ordered Cd₀.₅Zn₀.₅As₂ (space group F222), germanium dopant on an arsenic site, site fraction 1/16; r²SCAN; substitution energy: 1.28 eV
AlBN2 (space group Pmc21), Si substituting for B, 1 in 16; PBE+D4 (remark: doubtful: it includes the strain energy of another functional's geometry); substitution energy: 1.49 eV
Cl6 Cs1 Rb1 S1 (space group F4̄3m), selenium dopant on a sulfur site, site fraction 1/4; GGA-PBEsol; substitution energy: -1.06 eV
As3 Sb1 Se2 Te4 (space group Pm), sulfur dopant on a selenium site (6-fold site), site fraction 1/8; r2SCAN+D3(BJ) (remark: doubtful: it includes the strain energy of another functional's geometry); substitution energy: -0.01 eV
germanium carbide (space group P3m1), nitrogen dopant on a carbon site (site 4 of 5), site fraction 1/20; SevenNet-l3i5 (machine-learned potential); substitution energy: -0.94 eV
C7 Ge1 (space group P4̄3m), phosphorus dopant on a germanium site, site fraction 1/8; MACE-MPA-0 (machine-learned potential); substitution energy: -2.89 eV
ordered In₀.₇₅Ga₀.₂₅P (space group Amm2), selenium dopant on a phosphorus site (next to 2 Ga and 2 In), doped at 1 in 16, biaxially strained by +2.25% in the (001) plane; GGA-PBEsol; substitution energy: 0.05 eV
ordered Ge₀.₂₅Si₀.₇₅O₂ (space group Cmmm), antimony dopant on a silicon site (site 1 of 2), site fraction 1/6; MACE-MPA-0+D3(BJ) (machine-learned potential); substitution energy: 5.42 eV
Cu2 Mg1 (space group Fd3̄m), nickel dopant on a copper site, site fraction 1/16; GGA-PBE; substitution energy: -0.09 eV
Fe1 V3 Zr2 (space group R3̄m), sodium dopant on a zirconium site, site fraction 1/8; GGA-PBEsol; substitution energy: 3.80 eV
Cd5 Hg1 S6 (space group Pm), aluminum dopant on a cadmium site (site 1 of 5), site fraction 1/10; PET-MAD-S 1.6+D3(BJ) (machine-learned potential); substitution energy: -0.77 eV
ordered Cd₀.₅Hg₀.₅I₂ (space group P4̄m2), sulfur dopant on an iodine site (next to 2 Cd), site fraction 1/16; PBE+D4 (remark: doubtful: it includes the strain energy of another functional's geometry); substitution energy: 1.92 eV
Zr3Si5C8 (space group P-4), Al substituting for Si (site 4 of 4), 1 in 10; PET-OMat-S+D3(BJ) (machine-learned potential) (remark: doubtful: it relaxed to a cell whose proportions differ from the given one's by over 8%); substitution energy: 0.11 eV
As1 I1 Mg2 (space group P3m1), gold dopant on a magnesium site (3-fold site), (0001) biaxial strain ε_∥ = -0.75% (ordered-cell indexing), 1 of 18 sublattice sites; vdW-DF-cx (remark: doubtful: it includes the strain energy of another functional's geometry); substitution energy: 1.75 eV
CaCoAuAl9 (space group P-6m2), Si substituting for Al (10-fold site), 1 in 18; GGA-PBE (remark: doubtful: it includes the strain energy of another functional's geometry); substitution energy: 0.75 eV
tantalum disilicide (space group P3₁12), hafnium dopant on a tantalum site, site fraction 1/9; MACE-MPA-0 (machine-learned potential); substitution energy: 0.27 eV